Calculated properties

r2SCAN+rVV10 run on otherwise H-covered Si(110), reaction SiH3Cl(g) → SiH2Cl* + H* (dissociative adsorption) at two top atoms that surface each other across a trough (bare Si and bare Si), 1.25 nm² cell finished: length of the new Si-Si bond in the product = 2.36 Å, length of the new H-Si bond in the product = 1.49 Å
r2SCAN+rVV10 run on clean Si(001)-(2×1) with a single subsurface Sb dopant atom just under the site, reaction SiH3CH3(g) → SiH2CH3* + H* (dissociative adsorption) at the two atoms of one dimer (bare Si and bare Si), 2.36 nm² slab cell finished: length of the new Si-Si bond in the product = 2.34 Å, length of the new H-Si bond in the product = 1.49 Å
r2SCAN+rVV10 run on Si(001)-(2×1)-H surface, one P atom located just below the surface reaction site, reaction Si3H8(g) + H* → SiH3* + Si2H6(g) (exchange with a surface group; the molecule's Si atom gives one of its own H atoms to the leaving group, and takes the surface's) at a surface Si atom, 2.36 nm² slab cell (remark: other bonds change too) finished: length of the new Si-Si bond in the product = 2.34 Å, length of the new Si-H bond in the product = 1.49 Å
r2SCAN+rVV10 run on Si(001)-2×1 with H background coverage around the reaction site and one As atom just beneath that site, reaction SiHCl3(g) → SiHCl2* + Cl* (dissociative adsorption) at the two atoms of one dimer (bare Si and bare Si), 2.36 nm² slab cell finished: length of the new Si-Si bond in the product = 2.33 Å, length of the new Cl-Si bond in the product = 2.09 Å